First-principles data

Formula & Symmetry & Case & Functional & Remark & Formation energy [eV] \\
\hline
ScRuNiSi2 & I-4m2 & neutral Si-on-Ni antisite, 25-atom cell, from the pure elements & r2SCAN+rVV10 & - & 1.5 \\
Zn4SSeTe2 & I-4 & neutral S-on-Se antisite, 32-atom cell, from the pure elements & WC & doubtful: it includes the strain energy of another functional's geometry & -0.3 \\
K₃TiNb₂O₉ (potassium titanium niobium oxide) & P3̄m1 & neutral Nb vacancy, 30-atom supercell, elemental reference states & r2SCAN+D3(BJ) & - & 18.3 \\
RuPdAs (ruthenium palladium arsenide) & F4̄3m & neutral Pd vacancy, 48-atom supercell, elemental reference states & HSE06 & doubtful: it includes the strain energy of another functional's geometry & 1.6 \\
Mn₃B₂ (manganese boride) & P4/mbm & neutral B vacancy, supercell size: 40 atoms, chemical potential limit: Mn-rich & r2SCAN & - & 1.2 \\
ordered ZnSe₀.₅Te₀.₅ & Pmm2 & neutral Se vacancy (site 2 of 2), 24-atom supercell, elemental reference states & PBEsol & - & 3.4 \\
ordered In₀.₂₅Al₀.₇₅As₀.₇₅Sb₀.₂₅ & R3m & neutral As interstitial, 32-atom supercell, elemental reference states & HSE06 & doubtful: it includes the strain energy of another functional's geometry & 3.2 \\
TaMo₃S₇Te & P3m1 & neutral Ta on the Mo site (site 3 of 3), 36-atom supercell, elemental reference states & r2SCAN+rVV10 & - & -0.8 \\
intermetallic BaPt₄In₆ & P6̄m2 & neutral In vacancy (12-fold site), 33-atom supercell, elemental reference states & r2SCAN & - & 1.6 \\
ordered Cs₁.₅Rb₀.₅S & P4̄m2 & neutral S vacancy, 24-atom supercell, elemental reference states & SevenNet-0 (machine-learned potential) & - & 2.0 \\
CsLiCd₃O₄ (cesium lithium cadmium oxide) & Cm & neutral Cd vacancy (site 3 of 3), 27-atom supercell, elemental reference states & HSE06 & doubtful: it includes the strain energy of another functional's geometry & 5.0 \\
Ba2IrO6 & P63mc & neutral Ba vacancy (site 1 of 2), 54-atom cell, from the pure elements & r2SCAN & - & 9.1 \\
Y₃Sc₄N₇ (yttrium scandium nitride) & R3̄m & neutral Sc on the Y site (site 2 of 2), 42-atom supercell, elemental reference states & HSE06 & doubtful: it includes the strain energy of another functional's geometry & -0.4 \\
MgPt2Ga & P63/mmc & neutral Mg vacancy, 32-atom cell, from the pure elements & HSE06 & doubtful: it includes the strain energy of another functional's geometry & 3.3 \\
Al3PAs2 & I-4m2 & neutral P interstitial, 30-atom cell, from the pure elements & r2SCAN & - & 3.6 \\
Sn6GeO8 & P63mc & neutral O vacancy (site 3 of 4), 30-atom cell, from the pure elements & r2SCAN & - & 3.9 \\
intermetallic Au₂In₃Sn & P4̄m2 & neutral In vacancy (site 3 of 3), 24-atom supercell, elemental reference states & r2SCAN & doubtful & 0.8 \\
YPdAs₂ (yttrium palladium arsenide) & C2/m & neutral As vacancy (4-fold site), 32-atom supercell, elemental reference states & r2SCAN & doubtful: the cells may differ in a second way, such as a distortion that only some of them made, so their differences needn't come from the stated change & 1.5 \\
Ti₂Nb₂C₃ (titanium niobium carbide) & P1̄ & neutral Ti on the Nb site, 28-atom supercell, elemental reference states & r2SCAN & - & -0.4 \\
BaCaCdSb₂ (barium calcium cadmium antimonide) & Cmc2₁ & neutral Cd interstitial, 30-atom supercell, elemental reference states & LDA & doubtful: it includes the strain energy of another functional's geometry & 0.6 \\
Sn3Pt2S8Se2 & P3m1 & neutral S vacancy (site 4 of 8), 60-atom cell, from the pure elements & MACE-MPA-0 (machine-learned potential) & doubtful: it includes the strain energy of another functional's geometry & 1.7 \\
intermetallic TiCuAl & P6̄m2 & neutral Cu on the Al site, 36-atom supercell, elemental reference states & r2SCAN+rVV10 & - & 1.1 \\
intermetallic Pt₂Au₁₃ & P1̄ & neutral Au vacancy (site 6 of 7), supercell size: 30 atoms, chemical potential limit: Au-rich & r2SCAN+SOC & doubtful: it includes the strain energy of another functional's geometry & 0.7 \\
Zr₄GaGeC₂ & P6̄m2 & neutral C vacancy, 32-atom supercell, elemental reference states & MACE-MPA-0 (machine-learned potential) & - & 2.8 \\
intermetallic Ni₂CuAl₃ & P2₁/m & neutral Al on the Ni site (site 1 of 2), 24-atom supercell, elemental reference states & r2SCAN & - & 2.1 \\
Zr₂MnIr₂NiAl₂ & P4̄m2 & neutral Ir vacancy (site 1 of 2), 32-atom supercell, elemental reference states & MACE-MPA-0 (machine-learned potential) & - & 2.1 \\
WVS₂Se₂ & P1 & neutral Se vacancy (site 2 of 4), 24-atom supercell, elemental reference states & rVV10 & - & 2.4 \\
Ba₆RhSb₂ (barium rhodium antimonide) & P31m & neutral Rh interstitial, 27-atom supercell, elemental reference states & PET-OMAD-S (machine-learned potential) & - & -0.5 \\
RbTlClBr & P4/mmm & neutral Rb interstitial, 32-atom supercell, elemental reference states & r2SCAN & - & 0.4 \\
CsCuAs (cesium copper arsenide) & C2/m & neutral As vacancy, 36-atom supercell, elemental reference states & HSE06 & doubtful: it includes the strain energy of another functional's geometry & 1.1 \\
intermetallic Sr₂MgGa₇ & P4̄m2 & neutral Ga vacancy (site 2 of 5), 30-atom supercell, elemental reference states & r2SCAN & - & 0.8 \\
In₅AlAs₆ (indium aluminum arsenide) & R3 & neutral As vacancy (site 4 of 4), 48-atom supercell, elemental reference states & r2SCAN & doubtful & 3.0 \\